Calculated properties

compound  space group  case  method  remark  magnetic moment per atom [Bohr magnetons per atom]
CoMgCr4O8  F-43m  -  DFT (PBEsol)  not the ground state; doubtful  1.07
LiFeAs  P4/nmm  on the lattice of MnFeAs  DFT (PBEsol)  -  0.00
LiSrMn$_2$F$_8$  I422, #97  -  r2SCAN meta-GGA  -  0.00
Cu$_2$V$_3$NbO$_8$  R$\bar{3}$m, #166  -  r2SCAN meta-GGA  -  0.00